Computed values

- tetragonal Co1 Ni1 O2 Te2 (space group No. 99), biaxial ε∥ = +1.2%, (001) plane: TASK density of states within about 0.2 eV of the Fermi level 0.516 states/eV per atom, spin polarisation near the Fermi level -9.24 %, largest spin moment on one atom 2.507 μB
- orthorhombic ordered Zr0.5Hf0.5N (space group No. 59): rSCAN density of states within about 0.2 eV of the Fermi level 0.296 states/eV per atom
- tetragonal Ru3 Si1 (space group No. 123): PBEsol density of states within about 0.2 eV of the Fermi level 0.645 states/eV per atom, mean Fermi velocity 4.626 10⁵ m/s, Drude plasma energy (mean over directions) 5.851 eV, Drude plasma energy (in the basal plane) 6.199 eV, Drude plasma energy (along c) 5.086 eV, resistivity times mean free path, ρλ (mean over directions) 8.057 10⁻¹⁶ Ω m²
- tetragonal Li1 O2 Sr1 (space group No. 123), cell parameters taken from SrAgO2: HSEsol+SOC density of states within about 0.2 eV of the Fermi level 0.799 states/eV per atom, mean Fermi velocity 2.571 10⁵ m/s
- tetragonal Pt3 Ti5 (space group No. 115): HSE06 density of states within about 0.2 eV of the Fermi level 0.505 states/eV per atom, shear modulus (Hill average) 90.06 GPa, Young's modulus (Hill average) 233.8 GPa, elastic constant C11 339.7 GPa, elastic constant C12 112.7 GPa, elastic constant C13 118.0 GPa
- tetragonal Cu2 Ti5 W1 (space group No. 139): LDA (VWN) density of states within about 0.2 eV of the Fermi level 1.361 states/eV per atom
- hexagonal Al1 Pt2 Y1 (space group No. 194): HSEsol+SOC density of states within about 0.2 eV of the Fermi level 0.437 states/eV per atom
- trigonal Al2 Ba1 C2 (space group No. 164), cell parameters taken from SrAl2C2: LDA density of states within about 0.2 eV of the Fermi level 0.247 states/eV per atom
- hexagonal Cu5 In1 (space group No. 187): HSE06 density of states within about 0.2 eV of the Fermi level 0.226 states/eV per atom
- C15 TaV2: LDA density of states within about 0.2 eV of the Fermi level 1.536 states/eV per atom
- rhombohedral Mo3 Sn2 V3 (space group No. 155), cell parameters taken from V3Mo3Ge2: LDA density of states within about 0.2 eV of the Fermi level 0.399 states/eV per atom
- tetragonal Ni1 Pt2 Ti1 (space group No. 139): r²SCAN density of states within about 0.2 eV of the Fermi level 0.630 states/eV per atom, mean Fermi velocity 3.217 10⁵ m/s, Drude plasma energy (mean over directions) 4.061 eV, Drude plasma energy (in the basal plane) 3.765 eV, Drude plasma energy (along c) 4.597 eV, resistivity times mean free path, ρλ (mean over directions) 13.78 10⁻¹⁶ Ω m²
- Z-phase TaCrN (space group P4/nmm): SCAN density of states within about 0.2 eV of the Fermi level 0.329 states/eV per atom
- tetragonal Al5 Rh1 Ru4 (space group No. 123): r²SCAN density of states within about 0.2 eV of the Fermi level 0.624 states/eV per atom
- rhombohedral B3 Mo1 (space group No. 166): HSE06 density of states within about 0.2 eV of the Fermi level 0.090 states/eV per atom
- hexagonal Ag1 H6 Li1 Ru1 (space group No. 187): LDA density of states within about 0.2 eV of the Fermi level 0.309 states/eV per atom
- hexagonal Ir1 La1 (space group No. 194): MS-PBEl density of states within about 0.2 eV of the Fermi level 0.404 states/eV per atom, mean Fermi velocity 4.461 10⁵ m/s
- orthorhombic Fe5 Ge1 (space group No. 65): HSE06 density of states within about 0.2 eV of the Fermi level 0.259 states/eV per atom, spin polarisation near the Fermi level -12.38 %, largest spin moment on one atom 3.096 μB
- SrCu2Cd (space group R-3m): HSE06 density of states within about 0.2 eV of the Fermi level 0.385 states/eV per atom, mean Fermi velocity 8.759 10⁵ m/s
- La4Ag3Zn (space group P4/mmm): LDA density of states within about 0.2 eV of the Fermi level 1.063 states/eV per atom
- cubic Mg1 Pt3 (space group No. 221): PBEsol density of states within about 0.2 eV of the Fermi level 0.868 states/eV per atom, mean Fermi velocity 4.511 10⁵ m/s
- cubic As1 Cu3 S4 (space group No. 215), biaxial ε∥ = +3%, (111) plane: mBEEF density of states within about 0.2 eV of the Fermi level 0.392 states/eV per atom, energy relative to the unstrained cell 14.81 meV/atom, mean in-plane stress, positive in tension 4.602 GPa
- rhombohedral F6 Hg1 Na3 (space group No. 146), 12 GPa: r²SCAN (remark: doubtful: the average over energy may be far from the value at the Fermi level itself, and can even change the other way) density of states within about 0.2 eV of the Fermi level 0.935 states/eV per atom
- AgScIrPt (space group F-43m): HSE06 density of states within about 0.2 eV of the Fermi level 0.399 states/eV per atom, mean Fermi velocity 7.027 10⁵ m/s